Task: estimate the r²SCAN result for Co substituting for Pd in RhPdGa in I4mm (1 in 9).
Answer: N(E) within ~0.4 eV of EF 0.613 states/eV per atom, spin polarisation in the vicinity of the Fermi level -7.67 %, total magnetic moment per cell 2.27 Bohr magnetons and maximum local spin moment 1.986 Bohr magnetons

Q: What does HSE give for an aluminum-for-titanium substitution (Al(Ti)) in tistarite (Ti2O3) (1 in 16) (remark: doubtful: a missing or small moment may come from starting with too little spin, or none)?
A: The N(E) within ~0.4 eV of EF is 0.097 states/eV per atom.

Task: estimate the r²SCAN result for hexagonal Hf6GaSb2 in No. 189.
Answer: N(E) within ~0.4 eV of EF 0.348 states/eV per atom

Q: What does TM give for hexagonal Zr6CoSn2 in No. 189?
A: The N(E) within ~0.4 eV of EF is 1.039 states/eV per atom.

Q: What does GGA-PBEsol give for orthorhombic TiRhZn in No. 63?
A: The N(E) within ~0.4 eV of EF is 0.608 states/eV per atom.

Q: What does HSE12 give for an aluminum-for-indium substitution (Al(In)) in tetragonal Sr2Au4InSn3 in No. 115 (1 in 4)?
A: The N(E) within ~0.4 eV of EF is 0.318 states/eV per atom.

Task: estimate the GGA-PBEsol result for the neutral nitrogen vacancy (V(N)) (site 1 of 2) in tetragonal Hf4CN3 in No. 123 (32-atom cell).
Answer: N(E) within ~0.4 eV of EF 0.302 states/eV per atom

Q: What does SCAN+rVV10 give for NaCl-type HgTe?
A: The N(E) within ~0.4 eV of EF is 0.505 states/eV per atom.

Task: estimate the rev-vdW-DF2 result for orthorhombic CdPt2Ga in No. 69.
Answer: N(E) within ~0.4 eV of EF 0.312 states/eV per atom

Q: What does GGA-PBEsol give for neutral antisite palladium on the molybdenum sublattice (Pd(Mo)) in hexagonal PdMoP2 in No. 194 (32-atom cell)?
A: The N(E) within ~0.4 eV of EF is 0.395 states/eV per atom.

Q: What does r2SCAN+rVV10 give for a chromium-for-tungsten substitution (Cr(W)) (site 1 of 2) in monoclinic W2VSnS8 in No. 8 (1 in 4)?
A: The N(E) within ~0.4 eV of EF is 0.401 states/eV per atom, the spin polarisation in the vicinity of the Fermi level is -9.13 %, the total magnetic moment per cell is 2.878 Bohr magnetons and the maximum local spin moment is 2.440 Bohr magnetons.

Q: What does r²SCAN give for cubic Sr4ScTi3O12 in No. 229?
A: The N(E) within ~0.4 eV of EF is 0.353 states/eV per atom.

Task: estimate the r2SCAN+SOC result for Hg substituting for Au (4-fold site) in Ba2PdAu3Zn4 in P-4m2 (1 in 12).
Answer: N(E) within ~0.4 eV of EF 0.449 states/eV per atom

Q: What does HSE give for a lutetium-for-yttrium substitution (Lu(Y)) in hexagonal Y2CuAs2 in No. 194 (1 in 12)?
A: The N(E) within ~0.4 eV of EF is 0.274 states/eV per atom.

Q: What does LDA give for hexagonal NbMo3Se8 in No. 187?
A: The N(E) within ~0.4 eV of EF is 0.234 states/eV per atom.

Q: What does LDA give for trigonal Ta2Ru in No. 164?
A: The N(E) within ~0.4 eV of EF is 0.552 states/eV per atom.

Task: estimate the HISS result for the neutral silicon vacancy (Vac(Si)) (next to 3 Co and 6 V) in hexagonal VCoSi in No. 189 (27-atom cell).
Answer: N(E) within ~0.4 eV of EF 0.159 states/eV per atom, spin polarisation in the vicinity of the Fermi level 35.00 %, total magnetic moment per cell 26.01 Bohr magnetons and maximum local spin moment 1.729 Bohr magnetons

Q: What does GGA-PBEsol give for Sr4Ag2Cu2BiAs3 in Imm2?
A: The N(E) within ~0.4 eV of EF is 0.203 states/eV per atom and the excess enthalpy over a mechanical mixture of P-6m2 Sr2AgCuAs2 and P-6m2 Sr2AgCuBi2 is 34.18 meV atom⁻¹.

Task: estimate the AM05 result for the neutral tantalum vacancy (Vac(Ta)) in tetragonal TaV2Fe3 in No. 123 (24-atom cell) (remark: doubtful).
Answer: N(E) within ~0.4 eV of EF 1.291 states/eV per atom

Q: What does r²SCAN give for a manganese-for-niobium substitution (Mn(Nb)) in Nb2GaC MAX phase (1 in 16)?
A: The N(E) within ~0.4 eV of EF is 0.384 states/eV per atom, the spin polarisation in the vicinity of the Fermi level is 0.34 %, the total magnetic moment per cell is 2.579 Bohr magnetons and the maximum local spin moment is 3.020 Bohr magnetons.

Task: estimate the r2SCAN+rVV10 result for a neutral Ta-on-W antisite (site 1 of 3) in TaW3SSe7 in P3m1 (36-atom cell).
Answer: N(E) within ~0.4 eV of EF 0.280 states/eV per atom

Q: What does GGA-PBEsol give for monoclinic ordered Hf0.5Zr0.5Ta0.75Nb0.25Sn in No. 5?
A: The N(E) within ~0.4 eV of EF is 0.566 states/eV per atom and the highest Γ-point phonon frequency of the simulation cell is 240.1 cm^-1.

Task: estimate the r²SCAN result for a neutral Se vacancy (site 2 of 2) in Sc5Se4S in Immm (30-atom cell).
Answer: N(E) within ~0.4 eV of EF 0.614 states/eV per atom

Q: What does HSE give for monoclinic ordered Mo2.5W0.5Ir2Ni in No. 8?
A: The N(E) within ~0.4 eV of EF is 0.632 states/eV per atom.